DFT (PBEsol) run on Hg3SeTe2 (I-4m2), on the lattice of Cd3SeTe2 (remark: doubtful) finished: polycrystalline shear modulus in the Voigt-Reuss-Hill approximation = 12.86 GPa, polycrystalline Young's modulus (Hill) = 35.43 GPa, elastic stiffness constant C11 = 71.28 GPa, elastic stiffness constant C12 = 31.69 GPa, elastic stiffness constant C13 = 43.15 GPa, elastic stiffness constant C33 = 57.29 GPa
PET-MAD-S 1.6 (machine-learned potential) run on NbSi4C5 (P3m1) (remark: doubtful: the cell is unstable against strain in DFT) finished: polycrystalline shear modulus in the Voigt-Reuss-Hill approximation = 127.7 GPa, polycrystalline Young's modulus (Hill) = 317.2 GPa, elastic stiffness constant C11 = 418.5 GPa, elastic stiffness constant C12 = 93.11 GPa, elastic stiffness constant C13 = 89.16 GPa, elastic stiffness constant C33 = 470.4 GPa
DFT (PBEsol) run on HfMoN2F2 (P-4m2) finished: polycrystalline shear modulus in the Voigt-Reuss-Hill approximation = 85.34 GPa, polycrystalline Young's modulus (Hill) = 228.3 GPa, elastic stiffness constant C11 = 357.5 GPa, elastic stiffness constant C12 = 240.3 GPa, elastic stiffness constant C13 = 116.6 GPa, elastic stiffness constant C33 = 451.1 GPa
MACE-MPA-0 (machine-learned potential) run on Nb6CN2 (P-3m1) finished: polycrystalline shear modulus in the Voigt-Reuss-Hill approximation = 77.18 GPa, polycrystalline Young's modulus (Hill) = 209.2 GPa, elastic stiffness constant C11 = 399.4 GPa, elastic stiffness constant C12 = 160.0 GPa, elastic stiffness constant C13 = 172.2 GPa, elastic stiffness constant C33 = 363.4 GPa
MACE-MPA-0 (machine-learned potential) run on NaLiTa2O6 (R3) finished: polycrystalline shear modulus in the Voigt-Reuss-Hill approximation = 70.69 GPa, polycrystalline Young's modulus (Hill) = 172.7 GPa, elastic stiffness constant C11 = 200.6 GPa, elastic stiffness constant C12 = 41.03 GPa, elastic stiffness constant C13 = 60.81 GPa, elastic stiffness constant C33 = 206.4 GPa
PET-OMat-S (machine-learned potential) run on WMo3 (P-1) finished: polycrystalline shear modulus in the Voigt-Reuss-Hill approximation = 120.8 GPa, polycrystalline Young's modulus (Hill) = 313.7 GPa, Γ-point frequency of the computational cell's topmost phonon branch = 254.9 1/cm, energy difference ΔE with respect to the P2/m ordered configuration = -0.559 meV atom⁻¹
DFT (PBEsol) run on Sc2YN3 (P-3m1) (remark: doubtful) finished: polycrystalline shear modulus in the Voigt-Reuss-Hill approximation = 146.5 GPa, polycrystalline Young's modulus (Hill) = 350.3 GPa, elastic stiffness constant C11 = 384.9 GPa, elastic stiffness constant C12 = 96.59 GPa, elastic stiffness constant C13 = 91.32 GPa, elastic stiffness constant C33 = 396.3 GPa
PET-OMat-S (machine-learned potential) run on Sn2GeSi (P3m1) finished: polycrystalline shear modulus in the Voigt-Reuss-Hill approximation = 31.54 GPa, polycrystalline Young's modulus (Hill) = 77.61 GPa, elastic stiffness constant C11 = 95.14 GPa, elastic stiffness constant C12 = 33.93 GPa, elastic stiffness constant C13 = 17.06 GPa, elastic stiffness constant C33 = 105.8 GPa